C4H8AsOPS2 in P-1; r2SCAN + spin-orbit coupling; valence-band spin splitting 0.00 meV; valence-band spin-splitting coefficient α 0.00 eV Å; CB spin splitting 0.00 meV; conduction-band spin-splitting coefficient α 0.00 eV Å
C2H14N6O6P2Zn in Fdd2; r2SCAN + spin-orbit coupling; valence-band spin splitting 0.00 meV; CB spin splitting 0.00 meV
CsKCeF6 in P-31c; r2SCAN + spin-orbit coupling; valence-band spin splitting 0.00 meV; valence-band spin-splitting coefficient α 0.00 eV Å; CB spin splitting 0.00 meV; conduction-band spin-splitting coefficient α 0.00 eV Å
CuAlW2O8 in P2/c; r2SCAN + spin-orbit coupling; valence-band spin splitting 0.00 meV; valence-band spin-splitting coefficient α 0.00 eV Å; CB spin splitting 0.00 meV; conduction-band spin-splitting coefficient α 0.00 eV Å
Pb$_3$I$_4$Br$_2$ in R$\bar{3}$m, No. 166; r2SCAN + spin-orbit coupling; valence-band spin splitting 0.00 meV; valence-band spin-splitting coefficient α 0.00 eV Å; CB spin splitting 0.00 meV; conduction-band spin-splitting coefficient α 0.00 eV Å
HgScBr$_3$ in R$\bar{3}$, No. 148; r2SCAN + spin-orbit coupling; valence-band spin splitting 0.00 meV; valence-band spin-splitting coefficient α 0.00 eV Å; CB spin splitting 0.00 meV; conduction-band spin-splitting coefficient α 0.00 eV Å
Na6W6O19(SeO3)2 in C2; r2SCAN + spin-orbit coupling; valence-band spin splitting 3 meV; CB spin splitting 6 meV
RbMgInF$_6$ in Imma, No. 74; r2SCAN + spin-orbit coupling; valence-band spin splitting 0.00 meV; valence-band spin-splitting coefficient α 0.00 eV Å; CB spin splitting 0.00 meV; conduction-band spin-splitting coefficient α 0.00 eV Å
aluminum oxychloride in Pca2$_1$, No. 29; r2SCAN + spin-orbit coupling; valence-band spin splitting 0.00 meV; CB spin splitting 0.00 meV
PbInCl$_3$ in R$\bar{3}$, No. 148; r2SCAN + spin-orbit coupling; valence-band spin splitting 0.00 meV; valence-band spin-splitting coefficient α 0.00 eV Å; CB spin splitting 0.00 meV; conduction-band spin-splitting coefficient α 0.00 eV Å
C$_{14}$H$_{12}$BBrF$_4$O$_2$ in P$\bar{1}$, No. 2; r2SCAN + spin-orbit coupling; valence-band spin splitting 0.00 meV; valence-band spin-splitting coefficient α 0.00 eV Å; CB spin splitting 0.00 meV; conduction-band spin-splitting coefficient α 0.00 eV Å
LiPbAuS$_2$ in P2/c, No. 13; r2SCAN + spin-orbit coupling; valence-band spin splitting 0.00 meV; valence-band spin-splitting coefficient α 0.00 eV Å; CB spin splitting 0.00 meV; conduction-band spin-splitting coefficient α 0.00 eV Å
2H-YCuO2 in P63/mmc; r2SCAN + spin-orbit coupling; valence-band spin splitting 0.00 meV; valence-band spin-splitting coefficient α 0.00 eV Å; CB spin splitting 0.00 meV; conduction-band spin-splitting coefficient α 0.00 eV Å
K$_2$MgHgF$_6$ in Fm$\bar{3}$m, No. 225; r2SCAN + spin-orbit coupling; valence-band spin splitting 0.00 meV; valence-band spin-splitting coefficient α 0.00 eV Å; CB spin splitting 0.00 meV; conduction-band spin-splitting coefficient α 0.00 eV Å
RbPbInCl$_6$ in P$\bar{3}$1c, No. 163; r2SCAN + spin-orbit coupling; valence-band spin splitting 0.00 meV; valence-band spin-splitting coefficient α 0.00 eV Å; CB spin splitting 0.00 meV; conduction-band spin-splitting coefficient α 0.00 eV Å
AlPSe$_3$ in C2/m, No. 12; r2SCAN + spin-orbit coupling; valence-band spin splitting 0.00 meV; valence-band spin-splitting coefficient α 0.00 eV Å; CB spin splitting 0.00 meV; conduction-band spin-splitting coefficient α 0.00 eV Å